DFT results

According to rMS-RPBEl, Zr₂C (Fd3̄m, #227) (using the Ti₂C cell parameters) has a calculated VBM–CBM gap of 0.00 eV.
According to PET-MAD-S 1.6 (machine-learned potential), BaCaZn (P4/mmm) has an atomic volume of 36.4 A^3/atom.